YLuPAsO8 (space group I-4m2) | LDA+U | mean atomic volume 11.9 Å³/atom